| crystal | case | method | remark | result |
|---|---|---|---|---|
| TaBr5 adsorbed on the Si-terminated TaSi2(10-12) surface pre-covered by 7.9 Cl nm⁻² | 1.53 nm² surface supercell | RPBE//rev-vdW-DF2 | the same calculation in rev-vdW-DF2 missed its lab check on clean surfaces; the surface itself rearranges; the layer rearranges into a lower form than its reference; may include a further rebuilding of the surface | adsorption energy E_ads (negative = bound) 0.40 eV |
| reaction Rh(hfac)(CO)2* → Rh(CO)2* + hfac* on Rh(211) precovered with 11.2 B per nm² | 1.78 nm² cell, hfac: hexafluoroacetylacetonate | r2SCAN+rVV10//rev-vdW-DF2 | the same calculation in rev-vdW-DF2 missed its lab check on clean surfaces' barriers; the surface itself rearranges; DFT didn't follow the whole path; the slab's lower magnetic state isn't used | forward barrier E_a,fwd, referenced to the adsorbed reactant 0.85 eV; E_TS − E(gas-phase reactant) -3.11 eV |
| gas-phase ligand exchange between RuOF4 and Zn(C2H5)2 to form RuO(C2H5)F3 and Zn(C2H5)F | - | PBE0-D3(BJ)//ωB97X-D3(BJ) (ωB97X-V for some structures) | not checked against measurements; a lower saddle may exist | H(TS) − H(separated reactants) at 298 K on the singlet (S = 0) surface -15.1 kJ mol⁻¹ |
| hydroxyl-covered m-HfO2(-111) with terminal OH at 2.3/nm², bridging OH at 2.3/nm² and H2O at 2.3/nm² | N atom (in C6H18N3Zr; bonded to 2 C and Zr, and to Hf of the surface) of the adsorbed product of the step O-H* + Zr(NMe2)4 → O-Zr(NMe2)3* + HNMe2, surface concentration Γ = 0.76 nm⁻² | PBEsol ΔSCF on r2SCAN+rVV10 geometries | not checked against measurements; the product may have lower forms | N 1s core-electron binding energy shift (ΔCEBE) from N attached to 2 C and one Zr in gaseous Zr(N(CH3)2)4 0.20 eV |
| germanium at the (10-13)[1-210] symmetric tilt grain boundary in hcp ruthenium | 0.67 nm² per solute atom | r2SCAN | not checked against measurements; the host has moments that may be an artifact | free-surface segregation energy, ΔE_seg^FS, relative to substitutional solute in bulk Ru, for the lowest-energy site on either fracture surface (negative = segregation favored) -2.26 eV |
| 2H-aluminum nitride | Zn replacing Al complexed with Zr replacing Al, charge -1, spin 1/2, about Cs symmetry, nucleus: Al with 4 N at 1.82 to 1.90 Å, 3.14 Å from the atom with the most spin, mean of 2 alike | HSE06 | the isotropic part lacks core polarization | ²⁷Al Fermi contact coupling A_iso 4.05 MHz; ²⁷Al dipolar hyperfine coupling b (A_∥ = a_iso + 2b) 0.94 MHz |
| MgCl2 on PtS2 (antiparallel heterobilayer, AbC BaC stacking) | stacking written from the bottom layer up, anion sites capitalized, lattice mismatch fully accommodated by strain | HSE06-D3(BJ) on r2SCAN+rVV10 geometries | not checked against measurements | electrostatic potential difference (vacuum above minus vacuum below) 109.8 mV |
| amorphous multicomponent oxide with In, Ga and Zn cations in a mole ratio of 2:3:1 | O atom (neighbours Ga at 1.85 Å (which has 4 O), Ga at 1.88 Å (4 O), Ga at 2.00 Å (5 O)), quenched, defect-free, sample ID 6, 1 eV broadening applied, energy calibrant: measured ZnO peak | r2SCAN with a full core hole | not checked against measurements; a learned potential made the glass | oxygen K-edge photoabsorption cross section at peak 1 of 2 1.17 Mb; oxygen K-edge photoabsorption cross section at peak 2 of 2 1.01 Mb |
| Ga2O3 in the amorphous state | O atom (neighbours Ga at 1.89 Å (which has 4 O), Ga at 1.97 Å (4 O), Ga at 2.02 Å (4 O); 2.01 Å from the defect) at an O vacancy (charge +1; the missing O was bonded to 3 Ga; nearest metals Ga at 1.9 Å, Ga at 2.2 Å, Ga at 3.1 Å, Ga at 3.1 Å and Ga at 3.2 Å) | r2SCAN | not checked against measurements; a learned potential made the glass; this form is never the stable one in HSE06 | ¹⁷O Fermi contact term -106 MHz; principal ¹⁷O HFCC (smallest in magnitude) -91.0 MHz; ¹⁷O HFC tensor principal value of intermediate magnitude -91.0 MHz; ¹⁷O hyperfine principal value (largest in magnitude) -136 MHz |
| a single Co adatom on monolayer 1T-ZrS2 | - | HSE06+D3(BJ)//r2SCAN+rVV10 | the same calculation in r2SCAN+rVV10 missed its lab check on metal adatoms | adatom binding energy relative to the free atom (negative = bound) -2.934 eV |
| thermal ALD of W on W(110) from W(C6H6)2, then CH3CH(CH3)OH | doses: 10 Pa for 2 s then 100 Pa for 10 s, with 5 s purges | a mean-field microkinetic model on rev-vdW-DF2 (worse than guessing on published processes) | this model missed its lab check; the model has no sink for the precursor's carbon, so any that stays limits growth; no growth of W, with solid WC favoured; that may be false, as this functional puts deposition too far uphill; the lack of growth may be false, as a ligand can't leave in the model | net number of W atoms deposited per unit area per cycle at 100 °C 0.00 atoms/nm² |
| transfer of one hydrogen atom from H2O2* to the surface, leaving OOH*, on Ir(111) initially covered with 1.9 EtCp groups/nm² | 1.61 nm² surface supercell | RPBE//rev-vdW-DF2 | it binds differently on the clean surface; the clean surface's cell may differ in width | transition-state energy relative to that on the clean surface, both referenced to the gas phase 0.10 eV |